Calculated properties

We ran revPBE on ZrSnTe [P4/nmm] (remark: doubtful) and found that its density of states within about 0.4 eV of the Fermi energy is 0.253 states/eV per atom.
We ran PBE+D3(BJ) on the (100) face of ε-Ag3Sn (12.2 Å thick) (remark: doubtful: it includes the strain energy of another functional's geometry) and found that its E_surf is 1.08 J/m^2.
When a freestanding sheet of Hf2SnS6 [C2/m] (layer number N = 1) is calculated with rev-vdW-DF2, the ionization potential is 6.70 eV.
When the (010) face of CrB-type zirconium monosilicide (5.0 Å thick) is calculated with WC, the density of states within about 0.2 eV of the Fermi energy is 0.530 states/eV per atom.
We ran HSE06@PBE on the (010) face of Ta2O5 (tantala) [Pmmn] (6.5 Å thick) and found that its E_vac − E_CBM is 3.04 eV. When Ta2O5 (phase not stated) is measured, the electron affinity is 3.3 eV.
When InGa5Te6 [Cm] is calculated with DFT-HSE06, the theoretical widest gap in the density of states around EF is 1.184 eV and the theoretical E_gap (HOMO-LUMO) is 1.184 eV.
When cubic zinc(II) selenide is calculated with DFT-PBE, the length of lattice vector a is 5.737 Å, the theoretical density is 5.079 g/cc, the mean nearest-neighbour distance is 2.484 Å and the separation of the closest pair of atoms is 2.484 Å. When it is measured, a = 5.668 Å (cubic, 300 K) and the density is 5.27 g/cm³ (zincblende).
We ran DFT-HSE06 on a freestanding sheet of AuScSSe [P3m1] (2 monolayers) and found that its theoretical direct band gap is 0.334 eV.
When the (001) face of C54 titanium disilicide [Fddd] (8.4 Å thick) is calculated with DFT-PBEsol (remark: doubtful: it includes the strain energy of another functional's geometry), the E_surf is 2.15 J/m^2.
When a freestanding sheet of AlIn3Sb2Bi2 [Fmm2] (2 monolayers) is calculated with vdW-DF2 (remark: doubtful), the vacuum work function is 4.27 eV.
We ran PBE+D3 on a neutral missing silicon atom in Sn7Si [P3m1] (32-atom simulation cell) and found that its theoretical E_gap (HOMO-LUMO) is 0.000 eV.
We ran DFT-r2SCAN on an aluminum substitutional on gallium (site 2 of 3) in Y2CuGa8 [Cmmm] (sublattice concentration 1/24) and found that its length of lattice vector a is 6.067 Å, its unit-cell parameter b is 6.079 Å, its c-axis length is 10.92 Å, its avg. dopant–NN distance (12 neighbors) is 3.012 Å and its relative change in mean atomic volume is 0.015 %.